Simulation summary

optB88-vdW//r2SCAN+rVV10 gives MoO2Cl2 adsorbed on a full inhibitor layer of butanethiol (bound by BuSH → C4H9S* + ½ H2; 5.4 per nm²) on bare Pt(111) (1.67 nm² cell) (remark: not checked against measurements) an adsorption energy for molecular (undissociated) adsorption, negative if favourable of -0.69 eV.
ωB97M-V//ωB97X-D3(BJ) predicts that gaseous ReF5 (name: rhenium pentafluoride) has an energy of the relaxed cation relative to the cation at the neutral geometry of -0.49 eV and an energy of the optimised anion relative to the vertically formed anion of -1.44 eV.
r2SCAN gives an O vacancy holding one H in amorphous In-Ga oxide (In:Ga = 3:1) (EF − E_CBM = 0, vs. ½O2 and ½H2) (remark: a learned potential made the glass; not checked against measurements) a standard deviation of the defect formation energy across sites (q = +1) of 0.35 eV.
HSE06 gives wurtzite AlN with In on 4.17% of the cation sites (stress-free, one quasi-random Al46In2N48 cell) a κ⊥ (static, perpendicular to c, fixed strain) of 7.87 and an ε33^S (static) of 9.28.